Computed values

[optB88-vdW//r2SCAN+rVV10] OH-terminated amorphous SiO2 (4.1 OH nm⁻²), reaction [C8H17O3P]H* + Hf(NMe2)4 → [C8H17O3P]Hf(NMe2)3* + HNMe2 (Hf(NMe2)4 = tetrakis(dimethylamido)hafnium) at a full inhibitor layer of octylphosphonic acid (bound by OctPO3H2 + OH* → PC8H18O3* + H2O; 4.1 per nm²), 1.45 nm² cell (remark: not checked against measurements; a product has no bond to the surface, and might desorb; one patch of a glass that a learned potential made; other bonds change too; the slab has a lower form): reaction energy (from the separated reactants to the separated products) = -0.92 eV
[r2SCAN+rVV10] Cu (111), bare, reaction Ru(PhEt)(Et-chd) → Ru(Et-chd)* + PhEt* (Ru(PhEt)(Et-chd) = (1-ethyl-1,4-cyclohexadiene)(ethylbenzene)ruthenium) at a full inhibitor layer of 3-hexyne (bound by hexyne → C6H9* + ½ H2; 2.7 per nm²), less one molecule per cell,, 1.48 nm² cell (remark: not checked against measurements; the inhibitors move aside, over an unknown barrier): reaction energy (from the separated reactants to the adsorbed products) = -0.38 eV
[HSE06-D3(BJ)//r2SCAN+rVV10] amorphous MoO3 slab with a surface OH density of 4.1 per nm², modeling the native oxide on molybdenum, reaction [C5H4N]H* + Ru(EtCp)2 → [C5H4N]Ru(EtCp)* + EtCpH (Ru(EtCp)2 = bis(ethylcyclopentadienyl)ruthenium) at a full inhibitor layer of pyridine (bound by pyridine → C5H4N* + H*; 2.0 per nm²), 1.46 nm² cell (remark: not checked against measurements; a structure isn't fully relaxed; one patch of a glass that a learned potential made): reaction energy (from the separated reactants to the adsorbed products) = 0.92 eV
[rev-vdW-DF2//r2SCAN+rVV10] Ru(0001) surface covered by disordered RuO2 with 3.8 OH/nm² (Ru native-oxide model), reaction [C4H10O3P]H* + Ru(EtCp)2 → [C4H10O3P]Ru(EtCp)* + EtCpH (Ru(EtCp)2 = bis(ethylcyclopentadienyl)ruthenium) at a full inhibitor layer of butylphosphonic acid (bound by BuPO3H2 + OH* → PC4H10O3* + H2O; 3.8 per nm²), 1.57 nm² cell (remark: not checked against measurements; its electronic state is in doubt; one patch of a glass that a learned potential made): reaction energy (from the separated reactants to the separated products) = 1.48 eV
[optB88-vdW//r2SCAN+rVV10] OH-terminated amorphous HfO2 (6.7 OH nm⁻²), reaction LaCp3 → La(C5H5)2* + C5H5* (LaCp3 = tris(cyclopentadienyl)lanthanum), 1.19 nm² cell (remark: not checked against measurements; one patch of a glass that a learned potential made): reaction energy (from the separated reactants to the adsorbed products, with the surface annealed) = -1.47 eV
[rev-vdW-DF2//r2SCAN+rVV10] bare TiN(100), reaction Ru(tmm)(CO)3 → Ru(tmm)(CO)2* + CO* (Ru(tmm)(CO)3 = tricarbonyl(trimethylenemethane)ruthenium) at a full inhibitor layer of isopropanol (bound by iPrOH → C3H7O* + ½ H2; 5.0 per nm²), less one molecule per cell,, 1.78 nm² cell (remark: not checked against measurements): reaction energy (from the separated reactants to the adsorbed products) = 0.68 eV
[r2SCAN+rVV10] bare noncrystalline Al2O3, reaction [C6H5N]H* + Ru(EtCp)2 → [C6H5N]Ru(EtCp)* + EtCpH (Ru(EtCp)2 = bis(ethylcyclopentadienyl)ruthenium) at a full inhibitor layer of aniline (bound by aniline → C6H6N* + H*; 2.7 per nm²), 1.11 nm² cell (remark: not checked against measurements; one patch of a glass that a learned potential made): reaction energy (from the separated reactants to the adsorbed products) = 1.21 eV
[r2SCAN+rVV10] (0001) surface of wurtzite CoO bearing 5.7 bridging OH groups per square nanometre, representing cobalt native oxide, reaction Ru(tmm)(CO)3 → C7H5O3Ru* + H* (by C-H scission, and then H2O leaves to the gas; Ru(tmm)(CO)3 = tricarbonyl(trimethylenemethane)ruthenium) at a full inhibitor layer of (dimethylamino)trimethylsilane (bound by SiMe3(NMe2) + H* → SiC3H9* + C2H7N; 2.8 per nm²), 1.40 nm² cell (remark: not checked against measurements): reaction energy (from the separated reactants to the adsorbed products) = 2.31 eV, reaction energy (from the separated reactants to the separated products) = 3.47 eV